amorphous SiO₂ with an areal OH density of 4.1 groups/nm², reaction O-H* + O-GeCl3* → (O)2GeCl2* + HCl (later ligand exchange; following O-H* + GeCl4 → O-GeCl3* + HCl; the grafted Ge is bonded to one O of the surface), surface supercell of 1.45 nm²
functional: transition-state theory on ωB97M-V//r2SCAN+rVV10 with a CCSD(T) cluster correction
remark: r2SCAN+rVV10 missed its lab check on barriers; a higher saddle may lie on the way; one patch of a glass that a learned potential made
common logarithm of the reaction rate constant over the barrier (s⁻¹) at T = 100 °C: -5.7
common logarithm of the reaction rate constant over the barrier (s⁻¹) at T = 200 °C: -1.9
common logarithm of the reaction rate constant over the barrier (s⁻¹) at T = 300 °C: 0.5
common logarithm of the reaction rate constant over the barrier (s⁻¹) at T = 400 °C: 2.3